Simulation summary

Formula; Symmetry; System; Theory; Result
tetragonal Zr-Fe-Ni compound Zr2FeNi9; P4/mmm; neutral Ni vacancy (site 1 of 4), 48-atom cell; r²SCAN; "density of states within about 0.4 eV of the Fermi level 0.388 states/eV per atom; spin polarisation near the Fermi level -41.03 %; net spin moment of the cell 20.51 μB; largest spin moment on one atom 3.346 μB"
Pt2Zn3Sn2; P63/mmc; neutral Zn interstitial, 42-atom cell; MS0; density of states within about 0.4 eV of the Fermi level 0.243 states/eV per atom
tetragonal platinum palladium nickel silicide (PtPdNi2Si2); P4mm; Cu-on-Ni substitution, 1 in 8; rVV10; density of states within about 0.4 eV of the Fermi level 0.275 states/eV per atom
tetragonal Mo-Ru-Al compound Mo2RuAl5; P4/mmm; -; PBEsol; density of states within about 0.4 eV of the Fermi level 0.726 states/eV per atom
rhombohedral Au-Ag-Zn-Al compound Au4AgZn2Al; R-3m; neutral antisite Au on the Ag sublattice, 32-atom cell; r²SCAN; density of states within about 0.4 eV of the Fermi level 0.254 states/eV per atom
monoclinic Sc-Mo-Cr-Co compound Sc2Mo2Cr7Co; Pm; far pair; AM05; density of states within about 0.4 eV of the Fermi level 1.080 states/eV per atom
rock-salt scandium monoselenide; -; Rh-on-Sc substitution, 1 in 16; LDA; density of states within about 0.4 eV of the Fermi level 0.608 states/eV per atom
tetragonal hafnium titanium carbide (HfTiC2); P4/nmm; neutral Hf vacancy, 32-atom cell; OFR2; density of states within about 0.4 eV of the Fermi level 0.238 states/eV per atom